{"formula": "adsorbed SiBrCl on Si-terminated C54-TiSi2(111)", "xc": "rev-vdW-DF2", "remark": "some starts fell apart, so it may be short-lived", "q_Bader(ads) [e]": -0.30, "adsorption-induced work function shift Δφ for a surface area of 1.36 nm² per adsorbate [eV]": 0.22, "wavenumber of the stiffest harmonic adsorbate mode [cm^-1]": 479}
{"formula": "SF6 adsorbate on TiN(111) capped with a saturated NH layer in place of the next N layer", "case": "associative (non-dissociative) adsorption at 1.08 nm⁻²", "xc": "r2SCAN+rVV10", "remark": "an idealized termination; at best metastable, as a reacted form is lower in r2SCAN+rVV10", "total Bader charge summed over the adsorbate atoms, net of nuclear charge [e]": -0.23, "work function shift upon adsorption [eV]": 0.92}
{"formula": "MgCp2 adsorbed on amorphous Al2O3 with 7.2 OH per nm²", "case": "coverage 0.90 per nm², intact", "xc": "r2SCAN+rVV10", "remark": "partly dissociated, with a bond stretched by over 18%; one small patch, and a learned potential made the glass; the surface is metastable, as it has a lower form; a bond of the surface opens", "total Bader charge summed over the adsorbate atoms, net of nuclear charge [e]": 0.14, "VL shift upon adsorption [eV]": 0.83}
{"formula": "H2S on the hydroxylated (001) facet of monoclinic-phase HfO2 bearing 7.6 bridging OH nm⁻²", "case": "associative (non-dissociative) adsorption at 0.95 nm⁻²", "xc": "r2SCAN+rVV10", "total Bader charge summed over the adsorbate atoms, net of nuclear charge [e]": 0.05, "VL shift upon adsorption [eV]": -0.18}